rhombohedral Na$_{2}$ZrBr$_{6}$ (space group R$\bar{3}$, No. 148) | rev-vdW-DF2 | magnetization M 0.00 Bohr magnetons per atom
orthorhombic ScNiAs (space group Pnma, No. 62) | r²SCAN | magnetization M 0.00 Bohr magnetons per atom
hexagonal Cu$_{2}$As (space group P$\bar{6}$2m, No. 189) | r²SCAN | magnetization M 0.00 Bohr magnetons per atom
RaBaPt2Si2 (space group P21) | r²SCAN | magnetization M 0.00 Bohr magnetons per atom
tetragonal CsKTl$_{2}$Cl$_{4}$ (space group I4mm, No. 107) | r²SCAN | magnetization M 0.00 Bohr magnetons per atom
orthorhombic Ti$_{2}$Ge$_{3}$Se (space group Cmcm, No. 63) | r²SCAN | magnetization M 0.00 Bohr magnetons per atom
monoclinic NaMgScBr$_{6}$ (space group C2, No. 5) | r2SCAN+rVV10 | magnetization M 0.00 Bohr magnetons per atom
YAcUO6 (space group P3m1) | r²SCAN | magnetization M 0.00 Bohr magnetons per atom
γ-sodium molybdate | GGA-PBEsol | magnetization M 0.00 Bohr magnetons per atom
orthorhombic Rb$_{2}$LiBi (space group Cmcm, No. 63) | r2SCAN+rVV10 | magnetization M 0.00 Bohr magnetons per atom
cubic Pt$_{2}$Ge (space group Fm$\bar{3}$m, No. 225) | r²SCAN | magnetization M 0.00 Bohr magnetons per atom
orthorhombic Cs$_{2}$Pt$_{2}$Sn (space group Immm, No. 71) | GGA-PBE | magnetization M 0.00 Bohr magnetons per atom